According to HSE, the Hg_Ga defect in D03 Fe3Ga (doped with 25% mercury) has a net spin moment of the cell of 35.17 μB and a largest spin moment on one atom of 3.220 μB.
At the GGA-PBEsol level, the neutral W_i defect in monoclinic CuInO8W2 (P2) (24-atom host supercell) (remark: doubtful: the moment doesn't fit the electron count, so bands are partly filled on this k-mesh) shows a net spin moment of the cell of 1.332 μB and a largest spin moment on one atom of 0.395 μB.
At the r²SCAN level, the N_O defect (3-fold site) in trigonal BaHfO8V2 (P-3m1) (doped with 4.17% nitrogen) shows a net spin moment of the cell of 1 μB and a largest spin moment on one atom of 0.616 μB.
According to B3LYP, a neutral Sr-on-La antisite (site 2 of 4) in Sr3La4O9 (R3) (32-atom cell) has a net spin moment of the cell of 1 μB and a largest spin moment on one atom of 0.169 μB.
At the GGA-PBEsol level, the Te_In defect (site 1 of 2) in monoclinic InO4V (C2/m) (doped with 12.5% tellurium) shows a net spin moment of the cell of 1 μB and a largest spin moment on one atom of 0.129 μB.
At the HSE level, the S_P defect (next to 3 Ga and 1 In) in trigonal As5Ga4In4P3 (P3m1) (1 in every 9 substituted) (remark: doubtful) shows a net spin moment of the cell of 0.000 μB and a largest spin moment on one atom of 0.000 μB.
According to r²SCAN, vanadium at the molybdenum position in hexagonal Mg2Mo3O8 (P63mc) (1 in every 6 substituted) has a net spin moment of the cell of 1 μB and a largest spin moment on one atom of 0.636 μB.
At the r²SCAN+D3(BJ)-ATM level, the As_S defect (site 3 of 3) in trigonal CdMgSSe (P3m1) (1 in every 9 substituted) shows a net spin moment of the cell of 1 μB and a largest spin moment on one atom of 0.378 μB.
According to optB88-vdW, As substituting for Se (site 1 of 2) in β-SeO2 (Pmc21) (1 in 8) has a net spin moment of the cell of 1 μB and a largest spin moment on one atom of 0.221 μB.
At the GGA-PBEsol level, Ba substituting for Lu in LiLuC2O6 (R-3) (1 in 4) shows a net spin moment of the cell of 1 μB and a largest spin moment on one atom of 0.039 μB.
At the MGGAC level, the neutral V_Ra defect in trigonal RaS3Sr2 (P-3m1) (24-atom host supercell) (remark: doubtful: the moment doesn't fit the electron count, so bands are partly filled on this k-mesh) shows a net spin moment of the cell of 1.858 μB and a largest spin moment on one atom of 0.141 μB.
According to GGA-PBEsol, the neutral V_Cu defect (4-fold site) in tetragonal Br3CsCu (I4/mmm) (30-atom host supercell) (remark: doubtful: the moment doesn't fit the electron count, so bands are partly filled on this k-mesh) has a net spin moment of the cell of 1.21 μB and a largest spin moment on one atom of 0.303 μB.